PtF* + H* -> Pt* + HF* on platinum(111)
functional: rev-vdW-DF2
remark: the saddle is only one stage's, and another may be higher; DFT didn't follow the whole path
Pt-F distance in the transition state (breaking bond): 2.07 Å
F-H distance in the transition state (forming bond): 1.43 Å
magnitude of the transition state's imaginary frequency (rigid slab): 372 cm-1
net Bader charge on the adsorbate in the transition state: 0.00 e
zero-point correction to the forward barrier: -0.01 eV